## Fm-3m LaBi(100) on Pm-3m BaSnO3(100)
r2SCAN+rVV10 results
remark: this method failed a lab check: work of separation
work per unit area to separate the interface into two free surfaces: 1.28 J m⁻²

## tetragonal InGaAs₂(100) [zincblende (110)] on top of orthorhombic LaYO₃(100), lattice match 2
r2SCAN+rVV10 results
work per unit area to separate the interface into two free surfaces: 1.41 J m⁻²
shortest nearest-neighbor distance across the interface: 1.88 Å
interface dipole: 1.45 eV

## cubic SrTiO₃(100) on top of orthorhombic BaZnOS(010)
r2SCAN+rVV10 results
work per unit area to separate the interface into two free surfaces: 0.662 J m⁻²
shortest nearest-neighbor distance across the interface: 2.57 Å
interface dipole: 0.159 eV

## Pnma Sr2Si(100) on Fm-3m YN(100)
r2SCAN+rVV10 results
work per unit area to separate the interface into two free surfaces: 0.637 J m⁻²
shortest nearest-neighbor distance across the interface: 2.65 Å
interface dipole: -0.215 eV